DFT results

At the r2SCAN+SOC level, PPtS [P2_13] shows a density of states within about 0.4 eV of the Fermi level of 0.467 states/eV per atom.